DFT results

- intermetallic Sc$_{3}$Ir$_{2}$Ga$_{3}$ (P31m), lanthanum at the scandium position (La$_\text{Sc}$), 1/9 substitution: r2SCAN DOS near E$_{F}$ (about ±0.4 eV) 0.483 states/eV per atom
- CaSnF$_{6}$ (calcium tin fluoride) (Fm$\bar{3}$m), indium at the tin position (In$_\text{Sn}$), 1/4 substitution: HSE06 computed largest eigenvalue gap in the neighborhood of the Fermi level 7.173 eV, computed occupied-unoccupied gap 0.677 eV, total spin moment m$_{s}$ of the cell 1 μB, highest spin magnetic moment among all atomic sites 0.153 μB
- KOsOCl$_{4}$ (C2/m), atomically thin sheet, 2L: HSE06+D3(BJ) DOS near E$_{F}$ (about ±0.2 eV) 0.429 states/eV per atom
- Ba2Ag (P-3m1), (10-10) surface, 12.3 Å film: r2SCAN+SOC (remark: doubtful) DOS near E$_{F}$ (about ±0.2 eV) 0.991 states/eV per atom
- Ca$_{4}$Au$_{3}$Sb (calcium gold antimonide) (I4/mmm), platinum at the gold position (Pt$_\text{Au}$) (14-fold site), 1/12 substitution: r2SCAN+rVV10 (remark: doubtful: it includes the strain energy of another functional's geometry) ΔE$_{sub}$ 0.1 eV
- B$_{5}$N$_{3}$P$_{2}$ (R3m), neutral nitrogen vacancy defect (v$_\text{N}$) (site 3 of 3), 40-atom supercell, referenced to the pure elements: LDA (remark: doubtful: it includes the strain energy of another functional's geometry) formation energy 4.0 eV
- PbPo (Fm$\bar{3}$m), neutral hydrogen at an interstitial site (H$_\text{i}$), supercell size: 32 atoms, chemical potential limit: Po-rich: r2SCAN formation energy 1.9 eV
- Al$_{2}$NP (P3m1), tin at the phosphorus position (Sn$_\text{P}$) (site 2 of 2), 1/8 substitution: HSE06 computed occupied-unoccupied gap 0.000 eV, highest spin magnetic moment among all atomic sites 0.023 μB